Simulation summary

At the r²SCAN ΔSCF on r²SCAN+rVV10 geometries level, an O atom (bonded to H and C, and to Hf of the surface; donating an H bond to O) of intact adsorbed EtOH on fluorine-terminated m-HfO₂(001) with a bridging F density of 7.6 nm⁻² (coverage = 0.95/nm2) (remark: not checked against measurements; one of several forms of this termination; the surface is metastable, as it has a lower form) shows a core-level O 1s binding-energy shift (relative to O bonded to H and C in gaseous EtOH) of 0.36 eV, an initial-state part of the O 1s shift (relative to O bonded to H and C in gaseous EtOH) of 2.26 eV and a final-state (screening) part of the O 1s shift (relative to O bonded to H and C in gaseous EtOH) of -1.90 eV.